Crystal & Space group & Case & Theory & Result \\
\hline
VSnSe$_4$ & C2/m & 2D slab, 1 monolayer & r2SCAN+rVV10 & electron work function 5.8 eV \\
Bi2O2Se & I4/mmm & (101) surface, 7.4 Å film & GGA-PBEsol & theoretical min. direct gap 1.781 eV \\